gaseous AlBr3(thf), name: tribromo(tetrahydrofuran)aluminium; ωB97X-D3(BJ); shortest center-to-ligand Al-Br distance: 2.260 Å; max. central atom-ligand distance d(Al-Br): 2.276 Å; distance between Al and O: 1.884 Å; θ_min(Br–Al–Br): 115 °; widest Br–Al–Br angle: 117 °; minimum bond angle θ(Br–Al–O): 100 °
bare monoclinic HfO2(-111), surface Hf atom (bonded to 6 O, and to N of the adsorbate; 0.9 Å below the adsorbate-free surface's top heavy atom; one of 3 alike) beside the adsorbed product of the step Hf(NMe2)4 → Hf(NMe2)3* + NMe2*, coverage 0.76 per nm²; r2SCAN+rVV10 (remark: the product may have lower forms); minimum Hf–O bond length: 2.03 Å; distance from Hf to its farthest bonded O neighbor: 2.36 Å; length of the Hf-N bond to the adsorbed species: 2.32 Å
an isolated pair of neutral He and Bi atoms, lowest electronic state found, spin-unrestricted; scalar-relativistic r2SCAN; total spin squared ⟨S²⟩ at an interatomic distance of 0.1 Å: 0.76; total spin squared ⟨S²⟩ at an interatomic distance of 0.125 Å: 0.76; total spin squared ⟨S²⟩ at an interatomic distance of 0.15 Å: 0.76; total spin squared ⟨S²⟩ at an interatomic distance of 0.2 Å: 0.76; total spin squared ⟨S²⟩ at an interatomic distance of 0.25 Å: 0.76; total spin squared ⟨S²⟩ at an interatomic distance of 0.3 Å: 0.76
SiO2 on Si(001), O atom (bonded to 2 Si at 1.60 to 1.62 Å with an angle of 143°; 3.8 Å from the defect's centre; 0.1 Å into the Si from the interface) at N on Si's site with added H (charge 0; 3.5 Å into the Si from the interface) in a stack; HSE06 ΔSCF (remark: atoms' shifts narrowly missed their lab check; one small model of the interface); E_B(O 1s, with defect) − E_B(O 1s, same atom without defect): -0.04 eV
a free-standing (111) film of 6 cation layers cut from polar orthorhombic (Pca21) Hf0.5Zr0.5O2, polar axis c, Hf and Zr in alternate planes, with 1 × (OH⁻ added on the positive face and H⁺ added on the negative face) per 45 Å² cell; PBEsol on r2SCAN+rVV10 geometries (remark: not checked against measurements; sensitive to the arrangement of H); vacuum level difference between the polar faces (positive minus negative): 0.59 eV
polar orthorhombic (Pca21) ZrO2 with Si on 6.25% of the cation sites, (111) film at +1% biaxial strain, one quasi-random Zr30Si2O64 cell; r2SCAN+rVV10 (remark: the polar phase is strongly distorted); theoretical density: 5.814 g cm⁻³; ω_eff of the polar phonons: 286 1/cm
gas-phase dissociation AlMe(NMe3) → Al(NMe3) + CH3; CCSD(T)//ωB97X-D3(BJ) (remark: not checked against measurements); bond cleavage energy at 0 K: 2.97 eV
Si-I, Cu_Si, charge 0, spin 1/2, about Cs symmetry, nucleus: Si with 4 Si at 2.36 to 2.37 Å, 3.87 Å from the atom with the most spin, mean of 2 alike; HSE06 (remark: not the lowest state that a search found; not HSE06's ground state; may be spin-contaminated; sensitive to the k-mesh; the isotropic part lacks core polarization); weakest principal silicon-29 hyperfine coupling: -8.68 MHz; ²⁹Si A-tensor principal component of second-largest magnitude: -9.00 MHz; ²⁹Si HF tensor principal value A_ii (largest in magnitude): -19.7 MHz
a-InGaZnO (In:Ga:Zn = 1:3:6), O atom (bonded to 1 Ga and 3 Zn; 3.47 Å from the defect) at an O vacancy holding one H (charge +1; as H on metal; the missing O was bonded to 1 In, 1 Ga and 2 Zn; nearest metals Ga at 1.9 Å, Zn at 2.0 Å, Zn at 2.4 Å, In at 2.8 Å and Zn at 3.6 Å); LAK on r2SCAN geometries (remark: such values missed their lab check; a learned potential made the glass); C_Q(¹⁷O): 3.12 MHz
a-InGaZnO (In:Ga:Zn = 4:1:1), In atom (bonded to 5 O; to 6 O without the defect; 3.18 Å from the defect) at interstitial H (charge -1; as H on metal; nearest metals Zn at 1.7 Å, In at 2.1 Å, Ga at 2.2 Å, In at 3.2 Å and In at 3.7 Å); r2SCAN (remark: not checked against measurements; a learned potential made the glass; usually not the lowest form at this charge; includes a lasting rearrangement of the glass; without the cell's charged background, about 0.2 eV higher per unit of positive charge; with the core hole its sign may differ); In 1s binding energy shift without final-state effects, relative to the In average in the defect-free film: 0.22 eV; initial-state chemical shift of the In 1s XPS binding energy from the same atom's defect-free value: 0.31 eV
polar orthorhombic (Pca21) Hf0.5Zr0.5O2 with Y on 6.25% of the cation sites and compensating vacancies on 1.56% of the O sites, (001) film at 0% biaxial strain, one quasi-random Hf15Zr15Y2O63 cell, uniform polarization reversal with the polar and spacer layers swapping roles; r2SCAN+rVV10; transition-state volume per cation: 33.89 Å³; calculated band gap (at the transition state): 4.13 eV
2D heterojunction of monolayer BN and polar α-In2Se3-structured monolayer Ga2Se3, √7×√7 on √3×√3 cells, rotated by 11°, the polar layer strained to fit, the polar layer's dipole towards BN, which lies on its fourfold side; HSE06 on r2SCAN+rVV10 geometries (remark: not checked against measurements); valence band maximum relative to the vacuum above (at 0.50 of the way from Γ to K in the supercell's folded zone): -5.273 eV; VBM weight on layer 1 from the bottom: 100 %; VBM weight on layer 2 from the bottom: 0.00 %; conduction band edge E_c at the supercell Γ point with respect to the vacuum above the slab: -3.478 eV; fraction of the CBM state localized on layer 1 from the bottom: 99 %; fraction of the CBM state localized on layer 2 from the bottom: 1 %